Task: estimate the r²SCAN+rVV10 result for the reaction [C2H3O2]* + Ru(tmm)(CO)3 → [C2H3O2]Ru(tmm)(CO)2* + CO (Ru(tmm)(CO)3 = tricarbonyl(trimethylenemethane)ruthenium) at a full inhibitor layer of acetic acid (bound by AcOH + OH* → C2H3O2* + H2O; 4.1 per nm²) on amorphous TiO2 with 4.1 OH per nm² (1.46 nm² cell) (remark: not checked against measurements; one patch of a glass that a learned potential made).
Answer: reaction energy (from the separated reactants to the adsorbed products) 0.76 eV and reaction energy (from the separated reactants to the separated products) 1.03 eV

Task: estimate the rev-vdW-DF2 result for CH<sub>2</sub>CCHC* → CH<sub>2</sub>CCC* + H* on Co/Si-terminated CoSi(100) (remark: not checked against measurements).
Answer: reaction energy (each species adsorbed separately) 0.64 eV

Q: What does HSE06-D3(BJ)//r²SCAN+rVV10 give for the reaction O-H* + Ta(NtBu)(NMe2)3 → O-Ta(NHtBu)(NMe2)3* (Ta(NtBu)(NMe2)3 = (tert-butylimido)tris(dimethylamido)tantalum) on methylated amorphous SiO<sub>2</sub> as a model for SiOCH, with 2.8 Si–CH<sub>3</sub> nm⁻² and 1.4 OH nm⁻² (supercell area of 1.45 nm²) (remark: not checked against measurements; one patch of a glass that a learned potential made; the slab may have a lower form)?
A: The reaction energy (from the separated reactants to the adsorbed products) is -2.06 eV.

Q: What does optB88-vdW//r²SCAN+rVV10 give for the reaction HfCl4 → HfCl3* + Cl* on adsorbate-free amorphous Al<sub>2</sub>O<sub>3</sub> (supercell area of 1.11 nm²) (remark: not checked against measurements; one patch of a glass that a learned potential made)?
A: The reaction energy (from the separated reactants to the adsorbed products) is -3.05 eV.

Q: What does rev-vdW-DF2 give for the reaction Cu(iPr-amd)* + O* → Cu(CH3CH(CH3)NC(CH3)NC(CH3)CH3)* + OH* on Cu(111) (iPr-amd: N,N'-diisopropylacetamidinate) (remark: this method puts whole depositions too far uphill)?
A: The reaction energy (each species adsorbed separately) is -0.63 eV.

Q: What does r²SCAN+rVV10//rev-vdW-DF2 give for the elementary step SiF<sub>4</sub>* + * → SiF<sub>3</sub>* + F* on Mo(321) (remark: not checked against measurements)?
A: The reaction energy (each species adsorbed separately) is -1.98 eV.

Task: estimate the optB88-vdW//rev-vdW-DF2 result for the reaction Al(N(CH3)2)3Cl* → Al(N(CH3)2)2Cl* + N(CH3)2* on Al-terminated θ-CuAl2(001) (remark: this method puts whole depositions too far uphill).
Answer: reaction energy (each species adsorbed separately) -0.04 eV

Q: What does r²SCAN+rVV10 give for the reaction C3H7O* → C3H6O + H* at a full inhibitor layer of isopropanol (bound by iPrOH → C3H7O* + ½ H2; 3.8 per nm²) on bare Ru(0001) surface (supercell area of 1.57 nm²) (remark: this method missed its lab check on layers' densities and losses)?
A: The reaction energy (to the adsorbed products) is 0.25 eV, the reaction energy (to the separated products) is 1.16 eV and the desorption energy of the gaseous product is 0.91 eV.

Q: What does r²SCAN+rVV10//rev-vdW-DF2 give for the reaction SiHF3* → SiHF2* + F* on Rh(111) (remark: not checked against measurements; the slab's lower magnetic state isn't used)?
A: The reaction energy (each species adsorbed separately) is 0.51 eV.

Task: estimate the optB88-vdW//rev-vdW-DF2 result for the reaction cyclo[CH2CH2CH2CHCHCH]* → chd* + H* on Al-terminated RuAl(100) (chd: 1,3-cyclohexadiene) (remark: not checked against measurements).
Answer: reaction energy (each species adsorbed separately) 0.03 eV

Task: estimate the rev-vdW-DF2 result for Ti(NH₂)I₃(ads) → TiI₃(ads) + NH₂(ads) on mixed-terminated (N/Ti) TiN(100) (remark: this method puts whole depositions too far uphill).
Answer: reaction energy (each species adsorbed separately) 1.54 eV

Task: estimate the RPBE//rev-vdW-DF2 result for the reaction Al(C2H5)2(Cp)* → Al(C2H5)(Cp)* + C2H5* on Al/Sc-terminated Al3Sc(111) (remark: this method puts whole depositions too far uphill).
Answer: reaction energy (each species adsorbed separately) -0.43 eV

Task: estimate the RPBE//r²SCAN+rVV10 result for the reaction BCl2* → BCl* + Cl* (decomposition of an adsorbed fragment; the group's Cl moves to a surface Si atom that is two bonds from its site, and its B atom bonds to a surface Ge atom that is two bonds from its site) at the two atoms of one dimer (Si-BCl2 and Si-Cl) on otherwise clean Si0.5Ge0.5(001)-2×1, strained to the lattice of Si (−2.0%) (2.36 nm² cell) (remark: not checked against measurements; one random arrangement of the alloy).
Answer: reaction energy (to the product, at the best site found) 0.11 eV

Q: What does r²SCAN+rVV10//rev-vdW-DF2 give for the formation of Mo(HF)(NH)F* from Mo(NH<sub>2</sub>)F<sub>2</sub>* on the Mo/N-terminated (001) surface of β-Mo<sub>2</sub>N (remark: this method puts whole depositions too far uphill)?
A: The reaction energy (each species adsorbed separately) is 1.45 eV.

Q: What does ωB97M-V//r²SCAN+rVV10 give for the reaction O-[C3H9Si]* + HfI4 → O-HfI3* + [C3H9Si]I at a full inhibitor layer of (dimethylamino)trimethylsilane (bound by SiMe3(NMe2) + H* → SiC3H9* + C2H7N; 2.5 per nm²) on amorphous HfO<sub>2</sub> surface with an OH density of 6.7 nm⁻² (supercell area of 1.19 nm²) (remark: not checked against measurements; one patch of a glass that a learned potential made)?
A: The reaction energy (from the separated reactants to the separated products) is -0.38 eV.

Q: What does optB88-vdW//rev-vdW-DF2 give for SiClCH₃* dissociation to SiCH₃* + Cl* over the hexagonal MoSi₂(101̄1) surface with Si termination (remark: not checked against measurements)?
A: The reaction energy (each species adsorbed separately) is -0.37 eV.

Task: estimate the r²SCAN on r²SCAN+rVV10 geometries result for the reaction Si-CH3 + H2 → Si-H + CH4 of one molecule with one Si-CH3 bond in amorphous organosilicate dielectric (SiCOH) containing one -CH3 group per silicon atom (simulated as Si<sub>22</sub>C<sub>22</sub>O<sub>33</sub>H<sub>66</sub>) (one bond chosen as representative, 1.84 Å long, coordination 3 O + 1 C at the attacked Si and 3 H + 1 Si at the leaving C, angles to the bond at that C 110°, 111°, 113°) (remark: the same calculation in r2SCAN+rVV10 missed its lab check on reaction energies; the glass is a bond-switching model).
Answer: reaction energy (from the free gas and the empty glass, with the by-product removed to the gas, negative if favourable) -0.15 eV

Q: What does r²SCAN+rVV10 give for the reaction Si-O + HF → Si-F + H-O of one molecule with one Si-O bond in non-crystalline SiOCN with 11 atom % H (represented by Si<sub>40</sub>O<sub>40</sub>N<sub>18</sub>C<sub>10</sub>H<sub>14</sub>) (for one representative 1.62 Å Si–O bond, attacked Si coordinated by 3 O and 1 N, leaving O by 2 Si, Si–O–Si angle 120°) (remark: this method missed its lab check on reaction energies; the glass is a bond-switching model; the attacked bond doesn't fully break)?
A: The reaction energy (from the free gas and the empty glass, negative if favourable) is 0.52 eV.

Q: What does RPBE//rev-vdW-DF2 give for the reaction TiCl4* → TiCl3* + Cl* on Si/Ti-terminated C54-TiSi2(131) (axes a < b < c) (remark: this method puts whole depositions too far uphill)?
A: The reaction energy (each species adsorbed separately) is -1.45 eV.

Q: What does HSE06-D3(BJ)//r²SCAN+rVV10 with a CCSD(T) cluster correction give for the etch step H(g) → H (on its neighbour Si), with the surface's Si-Si parted (the first reaction of H• near the Si-Si dimer bond of (*O)(*Si)(*SiH)SiH; O inserted in one of its back bonds) on Si(100) 2×1 with both atoms of every dimer bearing one H (cell area 1.18 nm²) (remark: not checked against measurements)?
A: The reaction energy (from the separated reactants to the product) is -0.85 eV.

Q: What does HSE06-D3(BJ)//r²SCAN+rVV10 give for the reaction O-H* + O-AlMeCl* → (O)2AlCl* + CH4 (later ligand exchange; following O-H* + AlMe2Cl → O-AlMeCl* + CH4; the grafted Al is bonded to one O and one OH of the surface) on amorphous InGaZnO4 with 6.9 OH per nm² (1.16 nm² cell) (remark: not checked against measurements; one patch of a glass that a learned potential made)?
A: The reaction energy (to the separated products) is 0.62 eV, the reaction energy (to the separated products, at the best site found) is 0.06 eV, the reaction energy (to the adsorbed products, before desorption) is 0.41 eV and the desorption energy of the gaseous product is 0.21 eV.

Task: estimate the r²SCAN+rVV10//rev-vdW-DF2 result for dissociation of adsorbed CH<sub>3</sub>O into HCHO* and H* on Si-terminated CoSi<sub>2</sub>(111) (remark: not checked against measurements).
Answer: reaction energy (each species adsorbed separately) 0.31 eV

Task: estimate the optB88-vdW//rev-vdW-DF2 result for the step in which adsorbed N<sub>2</sub>H<sub>4</sub> and adsorbed F react to give adsorbed NH<sub>2</sub>NH and adsorbed HF on W(110) (remark: not checked against measurements).
Answer: reaction energy (each species adsorbed separately) 0.34 eV

Q: What does RPBE//rev-vdW-DF2 give for the surface reaction CpH(ads) → Cp(ads) + H(ads) on NiSi(111) with Ni/Si termination (remark: not checked against measurements)?
A: The reaction energy (each species adsorbed separately) is -0.32 eV.